First-principles data

| Formula | Space group | System | Functional | Remark | Result |
|---|---|---|---|---|---|
| baddeleyite (zirconia) | - | substitutional Ir on the Zr site, charge +3, spin 2, about C1 symmetry, nucleus: Zr with 7 O at 2.04 to 2.26 Å, 3.23 Å from the atom with the most spin | PBEsol on HSE06 geometries | not checked against measurements; not a gapped ground state in this method | ⁹¹Zr quadrupole coupling constant C$_Q$ 23.5 MHz |
| the gas-phase ligand exchange IrCl(CO)3 + SiH(CH3)3 → IrH(CO)3 + SiCl(CH3)3 | - | - | ωB97X-D3(BJ) | - | TS entropy at 298 K and 1 bar relative to separated reactants (singlet pathway, step 1 of 2) -187.8 J/(mol K); zero-point part of the activation enthalpy with respect to the separated reactants in step 1 of the 2-step singlet mechanism 3.5 kJ/mol |
| elementary step CHOH* + * → CH* + OH* on Rh(100) | - | - | optB88-vdW//rev-vdW-DF2 | not checked against measurements | reaction energy with each species adsorbed separately -0.88 eV |
| reaction SiH3Cl* → SiH3* + Cl* on Si-terminated MnP-type RhSi(011) (axes b < a < c) precovered with 4.4 CH2CHCH2 per nm² | - | A = 1.58 nm² | RPBE//rev-vdW-DF2 | not checked against measurements; an adsorbed state may be short-lived; the layer rearranges into a higher form than its reference, and a lower one may exist | reaction energy with each species adsorbed separately 1.03 eV |
| solid Sn(C12H20P)2 (C12H20P has SMILES CC(C)(C)c1ccc(C(C)(C)C)[p-]1) | - | molecular solid, space group P21/c, 8 f.u. per primitive cell, ordered approximation to the disordered crystal | PBE0-D4//rev-vdW-DF2 | the same calculation in rev-vdW-DF2 missed its lab check on differences between like compounds | magnitude of the static lattice energy (vibrations neglected) 118.3 kJ/mol; subl. enthalpy (298 K, ΔE$_{static}$ − 2RT approximation) 113.3 kJ/mol; dispersion component (D4) of the static energy of sublimation 143.5 kJ/mol |
| ordered Hf$_{0.5}$Zr$_{0.5}$O$_2$ | Pc, #7 | substitutional Sb on the Hf site, polar orthorhombic phase, Hf and Zr in alternate (001) planes, charge 0, spin 1/2, about C1 symmetry, nucleus: O with 1 Hf at 2.06 Å, 1 Sb at 2.08 Å and 1 Zr at 2.19 Å, 2.08 Å from the atom with the most spin | r2SCAN on HSE06 geometries | this charge is never the stable one | C$_Q$(¹⁷O) -3.59 MHz; Voronoi atomic spin population ρ 0.066 electrons |
| Co(CO)$_3$(NO)* → Co(CO)$_3$* + NO* over CoAl(110) terminated by Al and Co, C$_2$H$_5$ precoverage 3.3 nm⁻² | - | A = 0.91 nm² | harmonic transition-state theory on optB88-vdW//rev-vdW-DF2 | the same calculation in rev-vdW-DF2 missed its lab check on clean surfaces' barriers; the barrier may be too high, as the path starts above the reactants' lowest state; the program warned about an electronic state; may be too fast, as any rise to the separated fragments isn't counted | log10(k$_1$/s⁻¹), forward step, T = 200 °C 3.4; log10(k$_1$/s⁻¹), forward step, T = 300 °C 5.2; log10(k$_1$/s⁻¹), forward step, T = 400 °C 6.5; log10(reaction probability per collision from the gas) at 300 °C, site blocking by the layer ignored 0.0 |
| Ti$_2$AlC | P6$_3$/mmc, #194 | La diffusion by exchange with a vacancy, replacing aluminum, with an aluminum-site vacancy as its partner | PBEsol on r2SCAN geometries | the same calculation in r2SCAN missed its lab check | diffusion activation energy at constant vacancy concentration 0.34 eV |
| protolytic elimination of HCl from SiCl(CH$_3$)$_3$ + PH$_3$ to form CH$_3$Si(CH$_3$)$_2$PH$_2$ in the gas phase | - | - | transition-state theory with Eckart tunneling on PBE0-D3(BJ)//ωB97X-D3(BJ) | the same calculation in ωB97M-V missed its lab check on rates | decadic logarithm of the reaction rate constant in cm³ per molecule per second at 100 °C in the high-pressure limit -32.2; decadic logarithm of the reaction rate constant in cm³ per molecule per second at 200 °C in the high-pressure limit -28.2; decadic logarithm of the reaction rate constant in cm³ per molecule per second at 300 °C in the high-pressure limit -25.6; decadic logarithm of the reaction rate constant in cm³ per molecule per second at 400 °C in the high-pressure limit -23.8 |
| bare Si(001)-2×1 | - | band of the symmetric C-H stretch of CH3 bonded to Ge (one mode per cell) at the reacting site after the step GeH3CH3(g) → GeH2CH3* + H* (at the two atoms of one dimer (bare Si and bare Si)), simulation cell of 2.4 nm² | rev-vdW-DF2 | the product may have lower forms | harmonic frequency ω 2941 1/cm |
| non-crystalline In–Ga–Zn oxide with [In]:[Ga]:[Zn] = 5:1:3 | - | O atom (bonded to 2 In and 2 Zn; 2.49 Å from the defect) at interstitial H (charge +1; as a hydroxyl; nearest metals Zn at 2.6 Å, In at 2.6 Å, In at 2.7 Å, In at 2.7 Å and In at 2.8 Å) | DFT (r2SCAN) | not checked against measurements; a learned potential made the glass; without the cell's charged background, about 0.2 eV higher per unit of positive charge; with the core hole its sign may differ | initial-state O 1s core-level shift (CLS) from the mean O binding energy in the defect-free film 0.24 eV; initial-state O 1s core-level binding energy shift relative to the same atom in the defect-free structure 0.02 eV |
| CuInP$_2$S$_6$-type CuSbP$_2$S$_6$ monolayer | - | polarization up, relaxed from polar initial positions | DFT (LDA) | not checked against measurements; another form is lower than the polar one | calculated band gap 1.68 eV |